DFT results

Within rev-vdW-DF2//r²SCAN+rVV10, a neutral B atom on Ga's site in (2×2) reconstruction of clean GaAs(111)A (1.66 nm² supercell) (remark: r2SCAN+rVV10 missed its lab check) is found to have an energy change on moving the solute from the fifth atomic layer to the top atomic layer (negative if favourable) of 0.05 eV and a segregation energy E_seg in the third atomic layer relative to the fifth (negative if favourable) of -0.14 eV.